formula & symmetry & case & functional & remark & result \\
\hline
Nb$_2$S$_2$SeTe & P3m1 & P3m1 order with 27% unlike pairs & PBE+D3(BJ) & doubtful & density of electronic states g(E) within roughly 0.4 eV on either side of the Fermi level 0.794 states/eV per atom \\
NiMnP & Pnma & - & DFT-LDA & - & density of electronic states g(E) within roughly 0.4 eV on either side of the Fermi level 0.695 states/eV per atom; spin polarization near E$_F$ -41.42 %; maximum local spin moment 1.719 Bohr magnetons \\